Simulation summary

compound	symmetry	case	method	result
Al2CoFe4	R-3m	under 4 GPa pressure	DFT-PBEsol	atomic volume 11 Å^3/atom
SnNi6Cr	P4/mmm	[001] axis strained uniaxially by -1%	DFT-PBEsol	atomic volume 11 Å^3/atom
Nb2SB	P63/mmc	-	PET-OMat-S (machine-learned potential)	formation energy from the elements -0.9 eV per atom
MgSiO3 ilmenite	-	(11-20) in-plane biaxial strain of +3%	PET-OMAD-S+D3(BJ) (machine-learned potential)	strain energy per atom 18.90 meV atom⁻¹; average in-plane normal stress (+ tensile, − compressive) 10.98 GPa